First-principles data

According to r²SCAN, Au₅Zn₄Al [P4/mmm] has a ΔEf of -0.24 eV per atom.
According to r²SCAN, ordered Cu₁₀Ge₁.₅Si₁.₅ [R3m] has a ΔEf of 0.02 eV per atom.
According to r2SCAN+U, Ni3Pt3Rh4Ir2O18 [Pbam] has a ΔEf of -0.95 eV per atom.
According to r2SCAN+rVV10, Cu₂InSbS₄ [Cmc2₁] has a ΔEf of -0.45 eV per atom.